DFT results

## HfSnS4 (P2/m), tin-119 Mössbauer spectra
r2SCAN+rVV10 results
isomer shift against CaSnO3 or SnO2 (Sn): 1.08 mm/s
quadrupole splitting (Sn): -0.47 mm/s
field gradient Vzz (Sn): 5.71 ×10²¹ V/m²
field gradient's asymmetry (Sn): 0.11

## Sr2YSnO6 (P2_1/c), tin-119 Mössbauer spectra
r2SCAN results
isomer shift against CaSnO3 or SnO2 (Sn): 0.08 mm/s
quadrupole splitting (Sn): -0.11 mm/s
field gradient Vzz (Sn): 1.29 ×10²¹ V/m²
field gradient's asymmetry (Sn): 0.41

## BaSnS3 (Cmcm), 119Sn Mössbauer spectrum
r2SCAN+rVV10 results
isomer shift against CaSnO3 or SnO2 (Sn): 1.17 mm/s
quadrupole splitting (Sn): -0.17 mm/s
field gradient Vzz (Sn): 1.95 ×10²¹ V/m²
field gradient's asymmetry (Sn): 0.50

## Y3Ir3In2Sn (Amm2), tin-119 Mössbauer spectra
r2SCAN results
isomer shift against CaSnO3 or SnO2 (Sn): 1.62 mm/s
quadrupole splitting (Sn): -0.11 mm/s
field gradient Vzz (Sn): 1.32 ×10²¹ V/m²
field gradient's asymmetry (Sn): 0.17

## Sr2Pt4SnGe3 (P-4m2), tin-119 Mössbauer spectra
r2SCAN results
isomer shift against CaSnO3 or SnO2 (Sn): 1.72 mm/s
quadrupole splitting (Sn): 1.14 mm/s
field gradient Vzz (Sn): -13.8 ×10²¹ V/m²
field gradient's asymmetry (Sn): 0.00

## Zn2SnSiAs4 (I-42m), tin-119 Mössbauer spectra
r2SCAN results
isomer shift against CaSnO3 or SnO2 (Sn): 1.86 mm/s
quadrupole splitting (Sn): -0.21 mm/s
field gradient Vzz (Sn): 2.48 ×10²¹ V/m²
field gradient's asymmetry (Sn): 0.00

## In2GaSn2 (C2/m), tin-119 Mössbauer spectra
r2SCAN results
isomer shift against CaSnO3 or SnO2 (Sn): 2.81 mm/s
quadrupole splitting (Sn): 0.36 mm/s
field gradient Vzz (Sn): -4.25 ×10²¹ V/m²
field gradient's asymmetry (Sn): 0.30

## Zn2Ga8Sn (Cmmm), tin-119 Mössbauer spectra
r2SCAN results
isomer shift against CaSnO3 or SnO2 (Sn): 2.88 mm/s
quadrupole splitting (Sn): -0.26 mm/s
field gradient Vzz (Sn): 3.07 ×10²¹ V/m²
field gradient's asymmetry (Sn): 0.27

## ZrSnCl6 (P-31c), tin-119 Mössbauer spectra
r2SCAN+rVV10 results
isomer shift against CaSnO3 or SnO2 (Sn): 4.27 mm/s
quadrupole splitting (Sn): -0.20 mm/s
field gradient Vzz (Sn): 2.40 ×10²¹ V/m²
field gradient's asymmetry (Sn): 0.00

## SrAg2SnSe2S2 (C2), tin-119 Mössbauer spectra
r2SCAN+rVV10 results
isomer shift against CaSnO3 or SnO2 (Sn): 1.48 mm/s
quadrupole splitting (Sn): -0.14 mm/s
field gradient Vzz (Sn): 1.52 ×10²¹ V/m²
field gradient's asymmetry (Sn): 0.77

## Ti10NiSnSb4 (I422), tin-119 Mössbauer spectra
r2SCAN results
isomer shift against CaSnO3 or SnO2 (Sn): 1.62 mm/s
quadrupole splitting (Sn): -0.26 mm/s
field gradient Vzz (Sn): 3.10 ×10²¹ V/m²
field gradient's asymmetry (Sn): 0.00

## Ca2Ga2Sn2O9 (Pbcn), tin-119 Mössbauer spectra
r2SCAN results
isomer shift against CaSnO3 or SnO2 (Sn): 0.17 mm/s
quadrupole splitting (Sn): 0.76 mm/s
field gradient Vzz (Sn): 7.99 ×10²¹ V/m²
field gradient's asymmetry (Sn): 0.99